[RPBE//rev-vdW-DF2] SiFCH3* → SiCH3* + F* on Mo(110) (remark: not checked against measurements): reaction energy (each species adsorbed separately) = -0.55 eV
[RPBE//rev-vdW-DF2] reaction CH3C(CH2)N* + O* → CH3C(CH)N* + OH* on the Co(0001) surface (remark: not checked against measurements): reaction energy (each species adsorbed separately) = 0.32 eV
[rev-vdW-DF2//r2SCAN+rVV10] bare W(110), reaction Hf(NMe2)4 → C8H23HfN4* + H* (by C-H scission; Hf(NMe2)4 = tetrakis(dimethylamido)hafnium) at a full inhibitor layer of CF3COOH (bound by CF3COOH → C2OF3* + O* + ½ H2; 3.4 per nm²), less one molecule per cell,, 1.48 nm² cell (remark: not checked against measurements; a product has no bond to the surface, and might desorb): reaction energy (from the separated reactants to the adsorbed products) = -1.63 eV
[rev-vdW-DF2] the reaction RuCl2(CO)3* + Si* → RuCl(CO)3* + SiCl* on Ru(0001) (remark: this method puts whole depositions too far uphill): reaction energy (each species adsorbed separately) = -0.53 eV
[RPBE//rev-vdW-DF2] CH2C(O)CHCO* dissociation into CH2C(CH)O* and CO* on Rh(111) (remark: not checked against measurements): reaction energy (each species adsorbed separately) = -0.44 eV
[rev-vdW-DF2//r2SCAN+rVV10] Si(100)-(2×1), with one Cl on each dimer atom, reaction BCl3 → BCl2* + Cl* (opening one of the surface's Si-Si bonds), 1.18 nm² cell (remark: not checked against measurements): reaction energy (from the separated reactants to the adsorbed products) = 1.62 eV
[r2SCAN+rVV10] TiN(111), with a full layer of O in the places of the next N, and H on one O in three, reaction O-H* + MoCl5 → O-MoCl4* + HCl, 0.93 nm² cell (remark: not checked against measurements): reaction energy (from the separated reactants to the adsorbed products) = -1.40 eV, reaction energy (from the separated reactants to the separated products) = -1.20 eV, desorption energy of the gaseous product = 0.20 eV
[HSE06-D3(BJ)//r2SCAN+rVV10] Cu2O(100) with 5.6 bridging OH per nm² (a model of copper's native oxide), reaction O-H* + MoCp2H2 → O-MoH2(C5H5)* + CpH (with that O pulled off the surface; MoCp2H2 = bis(cyclopentadienyl)dihydridomolybdenum), 1.43 nm² cell (remark: not checked against measurements; other bonds change too): reaction energy (from the separated reactants to the adsorbed products) = 0.23 eV, reaction energy (from the separated reactants to the separated products) = 0.21 eV, desorption energy of the gaseous product = -0.02 eV
[r2SCAN on r2SCAN+rVV10 geometries] organosilicate glass (SiCOH) with two methyl groups to three Si (modelled as Si27C18O45H54), reaction Si-CH3 + H2 → Si-H + CH4 of one molecule with one Si-CH3 bond, at one 1.84 Å bond picked as typical, with the attacked Si bonded to 3 O and 1 C, and the leaving C to 3 H and 1 Si at angles of 110°, 110° and 111° to the bond (remark: the same calculation in r2SCAN+rVV10 missed its lab check on reaction energies; the glass is a bond-switching model): reaction energy (from the free gas and the empty glass, with the by-product removed to the gas, negative if favourable) = -0.15 eV
[r2SCAN+rVV10//rev-vdW-DF2] elementary step *Al(CH3CH(CH2)CH3)Cl2 → *Al(CH3CH(CH2)CH3)Cl + *Cl on NiAl(110) (Al/Ni-terminated) (remark: this method puts whole depositions too far uphill): reaction energy (each species adsorbed separately) = 0.26 eV
[rev-vdW-DF2] the reaction Ni(CO)2* → Ni(CO)* + CO* on Ni-terminated δ-Ni2Si(100) (axes b < a < c) (remark: this method puts whole depositions too far uphill): reaction energy (each species adsorbed separately) = -0.34 eV
[optB88-vdW//rev-vdW-DF2] reaction C2* → 2 C* on Mo/N-terminated β-Mo2N(001) (remark: not checked against measurements): reaction energy (each species adsorbed separately) = -1.42 eV